Computed values

tetragonal potassium niobium oxide, under +5.4% shear between [110] and [001]
functional: r2SCAN0
calculated lowest direct bandgap: 5.516 eV